With GGA-PBEsol, we obtain for a neutral nitrogen interstitial defect (Nᵢ) in Ir₃B₂ (No. 43) (30-atom supercell, B-rich conditions) a formation energy of 2.80 eV. With r²SCAN, we obtain for a neutral indium antisite on the aluminum site (In_Al) in ordered In₀.₅Al₀.₅BP₂ (No. 25) (vs. pure elements, 32 atoms/cell) a formation energy of 1.30 eV. With r2SCAN+SOC, we obtain for a neutral La-on-Au antisite (4-fold site) in La2RhAu3Zn4 (P-4m2) (30-atom cell, from the pure elements) (remark: doubtful: it includes the strain energy of another functional's geometry) a formation energy of 1.39 eV. With MACE-MPA-0 (machine-learned potential), we obtain for a neutral ruthenium antisite on the rhodium site (Ru_Rh) (next to 12 Rh) in Rh₇Ru (No. 225) (32-atom supercell, Rh-rich conditions) a formation energy of -0.14 eV. Calculations on a neutral aluminum monovacancy (V_Al) in AlZnCuCa (No. 160) (vs. pure elements, 32 atoms/cell) with r2SCAN+D4 yield a formation energy of 1.93 eV. With vdW-DF-cx, we obtain for a neutral nitrogen interstitial (Nᵢ) in Hf₃N₂O₃ (No. 36) (vs. pure elements, 32 atoms/cell) (remark: doubtful: it includes the strain energy of another functional's geometry) a formation energy of 1.06 eV. Calculations on a neutral palladium monovacancy (V_Pd) (site 2 of 5) in AlPd₁₄Nb (No. 123) (vs. pure elements, 32 atoms/cell) with r²SCAN yield a formation energy of 1.27 eV. Calculations on a neutral nitrogen monovacancy (V_N) in PdTi₂N (No. 194) (vs. pure elements, 32 atoms/cell) with SevenNet-l3i5 (machine-learned potential) yield a formation energy of 4.03 eV. Calculations on a neutral boron interstitial defect (Bᵢ) in NiCoMo₂ (No. 139) (vs. pure elements, 32 atoms/cell) with HSE (remark: doubtful: it includes the strain energy of another functional's geometry) yield a formation energy of 0.18 eV. With r2SCAN+D3(BJ)-ATM+SOC, we obtain for a neutral Sb-on-Ga antisite in GaAl5Sb6 (R3) (48-atom cell, from the pure elements) (remark: doubtful: it includes the strain energy of another functional's geometry) a formation energy of 1.82 eV. With GGA-PBEsol, we obtain for a neutral oxygen interstitial defect (Oᵢ) in Ir₆MoV (No. 187) (vs. pure elements, 24 atoms/cell) a formation energy of 1.83 eV. With GGA-PBEsol, we obtain for a neutral germanium antisite on the silicon site (Ge_Si) (site 2 of 7) in GeSi₁₃ (No. 5) (56-atom supercell, Ge-rich conditions) a formation energy of 0.04 eV. With GGA-PBEsol, we obtain for a neutral selenium antisite on the sulfur site (Se_S) (next to 1 Cd and 3 Mg) in ordered Mg₀.₂Cd₀.₈S₀.₆Se₀.₄ (No. 1) (vs. pure elements, 30 atoms/cell) a formation energy of 0.29 eV. Calculations on a neutral cadmium monovacancy (V_Cd) in AlCdCuS₃ (No. 8) (vs. pure elements, 36 atoms/cell) with SevenNet-l3i5 (machine-learned potential) yield a formation energy of 1.75 eV. With GAM, we obtain for a neutral Ga-on-As antisite (site 1 of 3) in Ga6NP2As3 (C2) (36-atom cell, from the pure elements) (remark: doubtful: it includes the strain energy of another functional's geometry) a formation energy of 2.25 eV. Calculations on a neutral O interstitial in LiBaInCl6 (P312) (27-atom cell, from the pure elements) with HSE yield a formation energy of 0.92 eV.